Simulation summary

Formula & Space group & lab value & Functional & Remark & Theoretical bandgap energy [eV] \\
\hline
Na3Bi4 & I-43d & - & r2SCAN+rVV10 & - & 0.00 \\
CsPbClF2 & P4mm & - & hybrid DFT (HSE06) & - & 4.19 \\
monoclinic CuTe$_{2}$Br & P2$_{1}$/c & optical gap 1.2 eV (single crystal, 298 K, spectral reflectance) & HSE06+D3 & - & 1.42 \\
Pb2In2IBr5 & P1 & - & hybrid DFT (HSE06) & - & 2.86 \\
monoclinic scandium carbodiimide (Sc$_{2}$(CN$_{2}$)$_{3}$) & C2/m & - & hybrid DFT (HSE06) & - & 3.99 \\
orthorhombic SrRbBr$_{3}$ & Pnma & - & DFT (r2SCAN) & - & 5.25 \\
cubic cesium hexachloroplumbate(IV) (Cs$_{2}$PbCl$_{6}$) & Fm$\bar{3}$m & - & hybrid DFT (HSE06) & - & 2.42 \\
orthorhombic ZnRuAc$_{2}$ & Amm2 & - & DFT-PBEsol & - & 0.00 \\
cubic lanthanum oxyfluoride (LaOF) & F$\bar{4}$3m & - & hybrid DFT (HSE06) & - & 6.72 \\
PrOF & R-3m & - & hybrid DFT (HSE06) & 4f levels left out & 5.94 \\
RaSrHf2O6 & Cmcm & - & GW (G₀W₀@r2SCAN) & - & 5.95 \\
tetragonal TlLiC$_{4}$O$_{4}$ & I$\bar{4}$ & - & DD-r2SCANH with spin-orbit coupling & - & 4.32 \\
cubic double perovskite strontium aluminum niobate & - & - & hybrid DFT (HSE06) & - & 4.52 \\
sinoite (disilicon dinitride oxide) & - & - & hybrid DFT (HSE06) & - & 6.61 \\
rhombohedral strontium orthoborate (Sr$_{3}$(BO$_{3}$)$_{2}$) & R$\bar{3}$c & - & DD-r2SCANH with spin-orbit coupling & - & 8.15 \\
orthorhombic CuAg$_{2}$SbS$_{4}$ & Pmn2$_{1}$ & - & DFT (r2SCAN) & - & 0.16 \\